DFT results

Tl2TiFCl4 in P4/mmm, No. 123 was studied in r2SCAN, where its unit cell dimension a equals 7.487 Å and its unit-cell parameter c equals 3.943 Å. In substituting for Si in Cd4SiSe6 in Cc (1 in 4) was studied in r2SCAN (remark: doubtful), where its net spin magnetization integrated over the cell equals 0.284 μ_B and its largest local spin magnetic moment μ_spin equals 0.097 μ_B.